Simulation summary

Crystal & System & Method & Remark & Result \\
\hline
N$_2$H$_4$ adsorbate on the (010) face of fluorinated β-Ga$_2$O$_3$, 2.9 terminal F/nm² and 8.7 bridging F/nm² & coverage 0.73 per nm², intact & HSE06-D3//r2SCAN+rVV10 & not checked against measurements; the surface is metastable, as it has a lower form; a bond of the surface opens & E$_{ads}$ (negative for stable adsorption) -2.19 eV \\
AlBr$_2$Cl on the Al-terminated (110) surface of D0₂₃ ZrAl$_3$ & - & optB88-vdW//rev-vdW-DF2 & the same calculation in rev-vdW-DF2 missed its lab check & adsorption energy (negative values indicate binding) -2.30 eV; reaction energy to form it from solid aluminum and gaseous HBr, HCl and H$_2$ -5.56 eV \\
IrF6 adsorbed on Si-terminated IrSi(011) (axes b < a < c) precovered with 3.8 N(CH3)2 per nm² & 1.57 nm² cell & rev-vdW-DF2 & this method missed its lab check on clean surfaces; the layer rearranges into a higher form than its reference, and a lower one may exist & adsorption energy (negative values indicate binding) -4.71 eV \\
NH$_2$ adsorbed on α-Al$_2$O$_3$(1$\bar{1}$02) fluorinated to 8.2 terminal (μ1) F and 8.2 bridging F per nm² & coverage 0.82 per nm², intact & ωB97M-V//r2SCAN+rVV10 & not checked against measurements; the surface is metastable, as it has a lower form; a bond of the surface opens & E$_{ads}$ (negative for stable adsorption) -1.99 eV \\
AlH3(N(CH3)3) adsorbed on Al-terminated RuAl(100) precovered with 3.1 (Cp) per nm² & 1.61 nm² cell & rev-vdW-DF2 & this method missed its lab check on clean surfaces & adsorption energy (negative values indicate binding) -1.20 eV \\
N$_2$O on the fluorinated (111) surface of bixbyite Y$_2$O$_3$ carrying 3.1 bridging F atoms per nm² & coverage 0.52 per nm², intact & r2SCAN+rVV10 & not checked against measurements & E$_{ads}$ (negative for stable adsorption) -0.46 eV \\
SiHCl$_3$ adsorbate on F-modified α-cristobalite SiO$_2$(101) (F: 4.9 nm⁻²) & coverage 0.61 per nm², intact & rev-vdW-DF2//r2SCAN+rVV10 & not checked against measurements & E$_{ads}$ (negative for stable adsorption) -0.30 eV \\
SiH$_3$Cl adsorbed on the (100) face of CoSi terminated by both cobalt and silicon and already bearing 13.7 silicon adatoms per square nanometer & 1.17 nm² cell & RPBE//rev-vdW-DF2 & the same calculation in rev-vdW-DF2 missed its lab check on clean surfaces & adsorption energy (negative values indicate binding) 0.18 eV \\
Ru(chd)(CO)3 adsorbed on Ru(0001) precovered with 3.8 CO per nm² & 1.59 nm² cell, chd: 1,3-cyclohexadiene & rev-vdW-DF2 & this method missed its lab check on clean surfaces & adsorption energy (negative values indicate binding) -3.77 eV; adsorption energy penalty vs. the clean surface (positive = weaker binding) -0.04 eV \\
Co(acac)3 adsorbed on Si-terminated CoSi2(111) precovered with 4.0 Si per nm² & 1.49 nm² cell, acac: acetylacetonate & r2SCAN+rVV10//rev-vdW-DF2 & the same calculation in rev-vdW-DF2 missed its lab check on clean surfaces & adsorption energy (negative values indicate binding) -1.53 eV; adsorption energy penalty vs. the clean surface (positive = weaker binding) -0.26 eV \\
Rh(acac)3 adsorbed on Zn-precovered Rh(111) (15.9 Zn/nm²) & 1.57 nm² cell, acac: acetylacetonate & rev-vdW-DF2 & this method missed its lab check on clean surfaces & adsorption energy (negative values indicate binding) -0.50 eV \\
PH$_3$ on GaN(10$\bar{1}$0) where each outermost Ga holds one OH and each outermost N holds one H & coverage 1.01 per nm², intact & r2SCAN+rVV10 & not checked against measurements & E$_{ads}$ (negative for stable adsorption) -0.35 eV \\
Hf(N(CH3)2)4 on the bare (100) surface of TiC & coverage 0.82 per nm², intact & rev-vdW-DF2 & the same calculation in r2SCAN+rVV10 missed its lab check & E$_{ads}$ (negative for stable adsorption) -2.32 eV \\
AsH$_3$ on Si(111) terminated by one Cl atom per surface Si atom & coverage 0.87 per nm², intact & rev-vdW-DF2//r2SCAN+rVV10 & not checked against measurements & E$_{ads}$ (negative for stable adsorption) -0.14 eV \\
CH$_3$ adsorbed on the mixed aluminum/iridium-terminated (110) face of IrAl already covered with 2.9 PF$_3$ species per square nanometer & 1.02 nm² cell & RPBE//rev-vdW-DF2 & the same calculation in rev-vdW-DF2 missed its lab check on clean surfaces & adsorption energy (negative values indicate binding) -1.54 eV; adsorption energy penalty vs. the clean surface (positive = weaker binding) 0.03 eV \\
cyclo[C(CH$_3$)(SiH$_3$)CHCHCHCH] on ZrSi$_2$(021), Si-terminated, axes c < a < b & - & r2SCAN+rVV10//rev-vdW-DF2 & the same calculation in rev-vdW-DF2 missed its lab check & adsorption energy (negative values indicate binding) -1.45 eV; formation energy referenced to gas-phase CH$_4$, SiH$_4$ and H$_2$ 6.02 eV \\
CO adsorbed on hydroxylated monoclinic ZrO2(001), with 7.5 bridging OH per nm² & coverage 0.93 per nm², intact & RPBE-D3//r2SCAN+rVV10 & not checked against measurements & E$_{ads}$ (negative for stable adsorption) -0.19 eV \\
Mo(CH2CHCH2)Cp(CO)2 adsorbed on Mo(321) precovered with 6.6 CO per nm² & 1.67 nm² cell & r2SCAN+rVV10//rev-vdW-DF2 & the same calculation in rev-vdW-DF2 missed its lab check on clean surfaces; an adsorbate's ring lies on the surface, and has nearly left its metal & adsorption energy (negative values indicate binding) -3.79 eV \\
SiH2(NHtBu)2 adsorbed on hydroxylated bixbyite In2O3(111), with 3.4 bridging OH per nm² & coverage 0.56 per nm², intact & rev-vdW-DF2//r2SCAN+rVV10 & not checked against measurements; at best metastable, as a reacted form is lower in r2SCAN+rVV10 & E$_{ads}$ (negative for stable adsorption) -1.39 eV \\
WCl$_5$ on clean Cu(100) & coverage 0.99 per nm², intact & vdW-DF2 & the same calculation in r2SCAN+rVV10 missed its lab check & E$_{ads}$ (negative for stable adsorption) -1.41 eV \\
MoO$_2$Cl$_2$ on Ge(111) terminated by one H atom per surface Ge atom & coverage 0.80 per nm², intact & r2SCAN+rVV10 & not checked against measurements & E$_{ads}$ (negative for stable adsorption) -0.33 eV \\
CF$_4$ on the bare AlN(10$\bar{1}$0) surface & coverage 1.08 per nm², intact & HSE06-D3//r2SCAN+rVV10 & not checked against measurements & E$_{ads}$ (negative for stable adsorption) -0.28 eV \\
O2 adsorbed on Ir(211) precovered with 1.6 (Cp) per nm² & 1.82 nm² cell & rev-vdW-DF2 & this method missed its lab check on clean surfaces & adsorption energy (negative values indicate binding) -2.61 eV \\
Ta(CH$_3$)$_3$Cl$_2$ adsorbed on silicon-terminated TaSi$_2$(10$\bar{1}$2) after deposition of 11.8 at./nm² of silicon & 1.53 nm² cell & rev-vdW-DF2 & this method missed its lab check on clean surfaces & adsorption energy (negative values indicate binding) -0.74 eV; adsorption energy penalty vs. the clean surface (positive = weaker binding) 0.50 eV \\
NO adsorbed on silicon-terminated NiSi$_2$(111) after deposition of 15.6 at./nm² of silicon & 1.15 nm² cell & optB88-vdW//rev-vdW-DF2 & the same calculation in rev-vdW-DF2 missed its lab check on clean surfaces; the surface itself rearranges & adsorption energy (negative values indicate binding) -1.79 eV; adsorption energy penalty vs. the clean surface (positive = weaker binding) -0.02 eV \\
CH$_3$N(CH$_3$)CHCH$_2$ on the Al-terminated (100) surface of NiAl & - & optB88-vdW//rev-vdW-DF2 & the same calculation in rev-vdW-DF2 missed its lab check & adsorption energy (negative values indicate binding) -2.50 eV; formation energy referenced to gas-phase CH$_4$, NH$_3$ and H$_2$ 1.87 eV \\
Ta(NtBu)(NEt2)3 adsorbed on bare rutile TiO2(110) & coverage 0.65 per nm², intact & r2SCAN+rVV10 & not checked against measurements; depends on the slab's thickness; at best metastable, as a reacted form is lower in r2SCAN+rVV10 & E$_{ads}$ (negative for stable adsorption) -1.50 eV \\
Ti(NMe2)4 adsorbed on bare Si0.5Ge0.5(100), with buckled dimers (p(2×2)) & coverage 0.82 per nm², intact & HSE06-D3//r2SCAN+rVV10 & the same calculation in r2SCAN+rVV10 missed its lab check; partly dissociated, with a bond stretched by over 18%; one random arrangement of the alloy & E$_{ads}$ (negative for stable adsorption) -3.34 eV \\
Sc(Me-amd)3 adsorbed on Al/Sc-terminated Al3Sc(111) precovered with 6.9 CH3 per nm² & 2.03 nm² cell, Me-amd: N,N'-dimethylacetamidinate & RPBE//rev-vdW-DF2 & the same calculation in rev-vdW-DF2 missed its lab check on clean surfaces & adsorption energy (negative values indicate binding) 0.94 eV \\
SiH$_2$Cl$_2$* on CO-precovered Ni-terminated δ-Ni$_2$Si(100) (cell axes ordered b < a < c, 5.7 CO per nm²) & 1.05 nm² cell & RPBE//rev-vdW-DF2 & the same calculation in rev-vdW-DF2 missed its lab check on clean surfaces; the layer rearranges into a higher form than its reference, and a lower one may exist; an adsorbed state may be short-lived & adsorption energy (negative values indicate binding) -0.10 eV \\
CO adsorbed on Si-terminated MnP-type RhSi(011) (axes b < a < c) precovered with 6.3 Cl per nm² & 1.58 nm² cell & optB88-vdW//rev-vdW-DF2 & the same calculation in rev-vdW-DF2 missed its lab check on clean surfaces & adsorption energy (negative values indicate binding) -1.45 eV; adsorption energy penalty vs. the clean surface (positive = weaker binding) -0.22 eV \\
W(CO)6 adsorbed on hydroxylated monoclinic HfO2(001), with 7.6 bridging OH per nm² & coverage 0.95 per nm², intact & RPBE-D3//r2SCAN+rVV10 & not checked against measurements & E$_{ads}$ (negative for stable adsorption) -0.65 eV \\